Simulation summary

| Crystal | Space group | Case | Functional | Remark | Result |
|---|---|---|---|---|---|
| B1 magnesium oxide | - | lithium incorporated on the magnesium sublattice, most favourable atomic arrangement for each defect charge | HSE06 hybrid DFT | not checked against measurements | defect relaxation volume in charge state +1 at E_F = E_VBM 1.6 Å^3; relaxation volume for q = +1, E_F at the CBM 11.9 Å^3 |
| polar orthorhombic (Pca21) ZrO2 with Ga on 6.25% of the cation sites and compensating vacancies on 1.56% of the O sites | - | (001) film at +2% biaxial strain, one quasi-random Zr30Ga2O63 cell | GGA-PBEsol | not checked against measurements | orientationally averaged static dielectric constant, clamped cell 30.9; static dielectric constant perpendicular to the film plane at constant strain 35.2; ⟨ε_∞⟩ 5.42; ε_11^S (static, a = long axis) 23.2; static dielectric constant along b at fixed strain 34.3; static relative permittivity ε_r along the polar c-axis at constant strain 35.2 |
| zinc blende ZnO with Li on 8.33% of the cation sites and Ga on 8.33% of the cation sites | - | stress-free, one quasi-random Zn40Li4Ga4O48 cell | r2SCAN meta-GGA | not checked against measurements | total energy difference with respect to the wurtzite phase 1.2 meV per formula unit |
| gas-phase reaction MoO2Br2 + Si(NH2)4 → MoO(NHSi(NH2)3)(OH)Br2 | - | second reactant: a molecular model of an amino group; surface modeled: silicon nitride | transition-state theory with Eckart tunneling on ωB97M-V//ωB97X-D3(BJ) (ωB97X-V for some structures) | not checked against measurements; another of the model's groups binds in the highest saddle, which may lie too low | log10 of the per-collision reaction probability at 100 °C in the high-pressure limit -14.0; log10 of the per-collision reaction probability at 200 °C in the high-pressure limit -12.5; log10 of the per-collision reaction probability at 300 °C in the high-pressure limit -11.4; log10 of the per-collision reaction probability at 400 °C in the high-pressure limit -10.7 |
| isolated silicon adatom on an unsupported 2H-MoSe2 monolayer | - | - | dielectric-dependent range-separated hybrid r²SCAN | the same atoms are lower as another defect; such values missed their lab check | transition level ε(+/0) measured from the VBM 1.12 eV; transition level ε(+/0) measured down from the CBM 1.32 eV; vacuum-referenced (+1/0) charge transition level -4.87 eV |
| surface reaction Al(CH3CH(CH2)CH3)3Cl(ads) → Al(CH3CH(CH2)CH3)3(ads) + Cl(ads) on RuAl(100) with Al termination | - | - | RPBE//rev-vdW-DF2 | - | activation barrier relative to the adsorbed reactant 0.75 eV |
| the gas-phase dissociative ionization e⁻ + SnF4(C2H4) → SnF4 + C2H4⁺ + 2 e⁻ | - | - | PBE0-D3(BJ)//ωB97X-D3(BJ) | not checked against measurements | thermodynamic energy threshold E_thr at 0 K 10.58 eV |
| amorphous oxide with a metal composition of In:Ga:Zn = 3:2:1 | - | O atom (bonded to 2 In and 1 Ga at 1.84 to 2.12 Å), melt-quench model no. 1, without defects | r²SCAN with semicore states | such values missed their lab check; a learned potential made the glass | C_Q (e²qQ/h) of ¹⁷O 5.27 MHz |
| bare W(110) surface | - | reaction HfCp(NMe2)3 → Hf(C5H5)(NMe2)2* + NMe2* (HfCp(NMe2)3 = (cyclopentadienyl)tris(dimethylamido)hafnium) at a full inhibitor layer of 2,2,6,6-tetramethyl-3,5-heptanedione (enol) (bound by Hthd → C11H19O2* + ½ H2; 1.3 per nm²), 10 Pa gas pressure, 1.48 nm² cell | transition-state theory on r²SCAN+rVV10 | not checked against measurements; from a constrained structure, not a true saddle; the final products' energy is unknown; the inhibitors move aside, over an unknown barrier; with estimated vibrations | log10 of the site-normalised net rate (s⁻¹) at 150 °C, parallel reactions not considered -37.4; log10 of the site-normalised net rate (s⁻¹) at 250 °C, parallel reactions not considered -31.6; log10 of the site-normalised net rate (s⁻¹) at 350 °C, parallel reactions not considered -27.7 |
| the asymmetric 33.6° grain boundary (-2 -13 5)/(-3 -3 2) (Σ33) in fcc Ir | - | - | LAK + Landauer transport | the same calculation in r2SCAN missed its lab check | RA 0.729 fΩ m²; mean electron reflectance with the (-2 -13 5) grain as the incident side 60.0 %; mean electron reflectance with the (-3 -3 2) grain as the incident side 57.5 %; G/A (Landauer) 0.8061 ×10¹⁵ S/m² |
| the gas-phase dissociative electron attachment e⁻ + GeH3(SMe) → GeH3⁻ + SMe | - | - | ωB97M-V//ωB97X-D3(BJ) | not checked against measurements | thermodynamic energy threshold E_thr at 0 K 1.48 eV |
| Sb + Ir system (two neutral atoms in free space) | - | unrestricted formalism, lowest electronic state obtained | scalar-relativistic MP2 | unlike r2SCAN's | net number of unpaired electrons at 0.9 Å 0.00 |
| gas-phase dissociative electron attachment e⁻ + BEtCl2 → BEtCl⁻ + Cl | - | - | ωB97M-V//ωB97X-D3(BJ) | not checked against measurements | thermodynamic energy threshold E_thr at 0 K 4.55 eV |
| TiHCl* → TiCl* + H* on N/Ti-terminated TiN(100) | - | - | harmonic transition-state theory on optB88-vdW//rev-vdW-DF2 | the same calculation in rev-vdW-DF2 missed its lab check on barriers; the saddle has no imaginary mode on a rigid slab | log10 of the forward rate constant in s⁻¹ at 200 °C -3.4; log10 of the forward rate constant in s⁻¹ at 300 °C -0.6; log10 of the forward rate constant in s⁻¹ at 400 °C 1.4; 300 °C reverse rate constant per site at unit coverages, log10(k/s⁻¹) 10.4 |
| amorphous InGaZnO4 (cooled at 270 K/ps) | - | Ga atom (bonded to 4 O; 3.83 Å from the defect) at an O vacancy holding two H (charge 0; as two H on metals; the missing O was bonded to 3 Zn; nearest metals Zn at 1.6 Å, Zn at 2.1 Å, Zn at 2.3 Å, Zn at 3.1 Å and In at 3.7 Å) | HSE06 on r²SCAN geometries | such values missed their lab check; a learned potential made the glass | C_Q(⁷¹Ga) 12.3 MHz |
| 4H-silicon carbide | - | defect pair of a hydrogen interstitial defect and phosphorus incorporated on the silicon sublattice, 4H polytype, charge 0, Cs symmetry, atom: the defect's P, with 1 H and 4 C as neighbours | r2SCAN meta-GGA | - | highest local vibrational mode (LVM) frequency with only this atom allowed to move 532 cm-1; Einstein-oscillator wavenumber ν̃_E for one atom vibrating along its second-stiffest axis in an otherwise rigid lattice 530 cm-1; ν̃_E (softest axis, all other atoms fixed) 393 cm-1 |
| gaseous MoCl4(NH2) | - | name: amidotetrachloromolybdenum | ωB97X-D3(BJ) | - | highest Hirshfeld spin population among the chlorine atoms 0.08; Hirshfeld spin population on the NH2 ligand 0.02 |
| amorphous form of Ga2O3 | - | Ga atom (bonded to 5 O; to 4 O without the defect; 3.32 Å from the defect) at an O vacancy (charge 0; the missing O was bonded to 3 Ga; nearest metals Ga at 1.5 Å, Ga at 1.6 Å, Ga at 2.5 Å, Ga at 3.3 Å and Ga at 3.3 Å) | r2SCAN meta-GGA | such values missed their lab check; a learned potential made the glass | C_Q(⁷¹Ga) -15.4 MHz; η_Q 0.70 |
| OH-terminated amorphous TiO2 (4.1 OH nm⁻²) | - | MoCl5 adsorbed on a full inhibitor layer of acetic acid (bound by AcOH + OH* → C2H3O2* + H2O; 4.1 per nm²), 10 Pa gas pressure, 1.46 nm² cell | transition-state theory on optB88-vdW//r²SCAN+rVV10 | not checked against measurements; one patch of a glass that a learned potential made; with estimated vibrations | log10 θ_eq of the intact molecule at 400 °C, neglecting reactions -6.6 |
| gaseous Hf(EtCp)(NMe2)3 | - | name: tris(dimethylamido)(ethylcyclopentadienyl)hafnium | r²SCAN-D4//ωB97X-D3(BJ) | not checked against measurements | VIE 6.50 eV; ionization energy (adiabatic) 6.35 eV |
| Gd impurity replacing Zr at the 180° DW on (010) in the polar o-phase (Pca2_1) of ZrO2 | - | defect of charge -1 at (0, 0, 0) in paraelectric parent coordinates, one per 54 Å² of Pbca-like wall, tetragonal pattern inverted, polar layers unshifted | r²SCAN on r²SCAN+rVV10 geometries | not checked against measurements; uncorrected for its images' field, which can attract the wall | E_b to the domain wall (positive if attractive) 0.055 eV; defect energy offset between the two domains, magnitude 0.000 eV |
| α-cristobalite SiO2(101) with 4.9 Q³ silanols/nm² | - | C atom (in C6H20InN3; bonded to 3 H and N; 1.5 Å above the adsorbate-free surface's top heavy atom; one of 5 alike) of reacted In(NMe2)3 (turned into C6H20InN3 (with H2 from the slab, on O)), 0.61 nm⁻² coverage | HSE06 ΔSCF on r²SCAN+rVV10 geometries | not checked against measurements; other products may be lower | core-level C 1s binding-energy shift (relative to C bonded to 3 H and N in gaseous In(NMe2)3) 1.18 eV |
| (0001) surface of fluorinated α-Al2O3, 15.3 F atoms/nm² | - | ligand transfer F* + Hhfac → hfac* + HF, which hands hfac to a top Al atom (originally bonded to 3 O and 3 F), simulation cell with a 1.37 nm² cross-section parallel to the surface | HSE06-D3(BJ)//r²SCAN+rVV10 | not checked against measurements; the ligand ends on another atom | reaction energy from the separated reactants to the separated products 1.79 eV |
| porous organosilicate glass (SiCOH) with two methyl groups to three Si (modelled as Si27C18O45H54) | - | reaction Si-O + HF → Si-F + H-O of one molecule with one Si-O bond, at one 1.62 Å bond picked for a low transition state, with the attacked Si bonded to 3 O and 1 C, and the leaving O to 2 Si at an angle of 136° to the bond, with the molecule beside it, before it reacts | r²SCAN+rVV10 | the glass is a bond-switching model | d(Si–O) between the attacked and leaving atoms 1.65 Å; internuclear distance r between the attacked silicon and the fluorine of the attacking molecule 3.43 Å; separation of the migrating hydrogen from the molecule-derived fluorine 0.96 Å; distance between the leaving-group oxygen and the transferring hydrogen 1.63 Å |
| amorphous oxide with a metal composition of In:Ga:Zn = 1:3:6 | - | O atom (bonded to 1 Ga and 2 Zn; to 1 Ga and 3 Zn without the defect; 3.01 Å from the defect) at interstitial H (charge -1; as a hydroxyl; nearest metals Zn at 2.5 Å, Zn at 2.6 Å, In at 2.7 Å, Ga at 3.0 Å and Zn at 3.0 Å) | r2SCAN meta-GGA | such values missed their lab check; a learned potential made the glass; it may ionize in a larger cell; metals trap two of the electrons, and in HSE06 such forms are almost never as stable as charge +1; includes a lasting rearrangement of the glass | C_Q (e²qQ/h) of ¹⁷O 4.14 MHz; η_Q 0.56 |
| RuI2(CO)2⁻ formation through loss of neutral CO in DEA to gaseous RuI2(CO)3 | - | - | B2GP-PLYP-D3(BJ)//ωB97X-D3(BJ) | not checked against measurements | thermodynamic energy threshold E_thr at 0 K -1.79 eV |
| polar orthorhombic ZrO2 with both Sn substitution (6.25% of cation sites) and uncompensated O-site vacancies (3.12% of O sites) | - | stress-free, one Zr30Sn2O62 SQS, monodomain, 1 = long axis, 3 = polarization direction with fluorite as the nonpolar reference | r²SCAN+rVV10 | not checked against measurements | C44 79 GPa; C55 80 GPa; C66 105 GPa |
| pristine Mo(110) | - | surface Mo atom (bonded to 10 Mo, and to I of the adsorbate; level with the adsorbate-free surface's top heavy atom; one of 6 alike) beside intact adsorbed HfI4, 0.89 nm⁻² coverage | r²SCAN ΔSCF on r²SCAN+rVV10 geometries | its lab check passed, but had no case like this; partly dissociated, with a bond stretched by over 18% | Mo 3d5/2 core-electron binding energy (CEBE) from E_F on a scale anchored to one measured line 227.69 eV; Mo 3d5/2 relative binding energy (substrate line set to zero) -0.21 eV; Mo 3d5/2 XPS shift due to initial-state effects, measured from the substrate's own peak -0.09 eV; relaxation contribution to the Mo 3d5/2 chemical shift with respect to the substrate peak -0.12 eV |
| gas-phase reaction Al(Me-amd)(CH3)2 → Al(CH3NC(CH3)NCH2)(CH3)2 + H | - | Me-amd: N,N'-dimethylacetamidinate | optB88-vdW//PBE0-D3(BJ) | not checked against measurements | 298 K enthalpy of reaction 346.9 kJ mol⁻¹ |
| gas-phase ligand exchange IrCp(CO)2 + AlH3 → IrH(CO)2 + AlH2Cp | - | - | ωB97X-D3(BJ) | - | entropy change at 298 K and 1 bar from the separated reactants to the singlet activated complex of step 1 of 2 -154.3 J/(mol K); ΔZPE‡ relative to separated reactants (singlet path, step 1 of 2) 4.0 kJ mol⁻¹ |
| β-silicon nitride | - | defect pair of a silicon-on-nitrogen antisite and aluminum incorporated on the silicon sublattice, charge +2, on the N site with 3 Si at 1.73 Å, atom: Al with 4 N at 1.80 to 2.07 Å, part of the defect | PBEsol ΔSCF on r²SCAN geometries | such values missed their lab check, which had only other elements | Al 2p core-level shift with respect to Al_Si in the -1 charge state 3.00 eV |
| diamond cubic Si | Fd-3m | Sb on Si's site next to interstitial O, charge +1, C1 but nearly Cs symmetry, atom: the defect's O, with 2 Si as neighbours | r2SCAN meta-GGA | - | highest local vibrational mode (LVM) frequency with only this atom allowed to move 1049 cm-1; Einstein-oscillator wavenumber ν̃_E for one atom vibrating along its second-stiffest axis in an otherwise rigid lattice 152 cm-1; ν̃_E (softest axis, all other atoms fixed) 122 cm-1 |